First-principles data

beta-InSe, scheme: MBD-FI, parts: layers | HSE06 without dispersion (on r2SCAN+rVV10's structures) | exfoliation energy (HSE06, no vdW correction) -1.1 meV Å⁻²